First-principles data

| Compound | Functional | Interface energy [J/m²] |
|---|---|---|
| Y₂In contact on β-Ga₂O₃(100) | r²SCAN | -5.30 |
| Ni₂In contact on Ge(100) | r²SCAN | 0.28 |
| Fe₂P contact on ZnO(0001̄) | r²SCAN | 1.40 |
| Ho contact on BP(001) | r²SCAN | -0.72 |
| Fe₃Si contact on Si(111), with Ge segregated at the interface | r²SCAN | 0.70 |
| Co2Si on GaP(001) | r²SCAN | 1.37 |
| Tm contact on AlGaN₂(0001) | r²SCAN | -2.41 |
| Zr on Ga2AsSb(110) | r²SCAN | -1.48 |
| TaSi2 on F-terminated diamond(001) | r²SCAN | -2.03 |
| TaN on In2AsP(001) | r²SCAN | 0.95 |
| Y₃Si₅ contact on AlGaAs₂(110) | r²SCAN | 0.10 |
| Co contact on CdSe(0001̄) | r²SCAN | 1.28 |
| TaN on InAlAs2(001) | r²SCAN | 0.36 |
| Yb on CdS(10-10) | r²SCAN | -4.25 |
| TaN contact on Si(110) | r²SCAN | 0.55 |
| Co₂Si contact on Si(110), with C segregated at the interface | r²SCAN | 0.87 |
| HfSi₂ contact on CdTe(001) | r²SCAN | 0.45 |
| Zr₅Pb₃ contact on 6H-SiC(0001) | r²SCAN | 0.85 |
| VRh on SiGe(001) | r²SCAN | -0.04 |
| CuS contact on GaN(0001̄) | r²SCAN | 0.64 |
| Fe₂P contact on β-Ga₂O₃(100) | r²SCAN | 1.49 |
| MoN contact on AlGaAs₂(001) | r²SCAN | -0.20 |
| PdSn₄ contact on AlP(001) | r²SCAN | 0.75 |
| ErAs contact on ZnO(0001) | r²SCAN | -1.62 |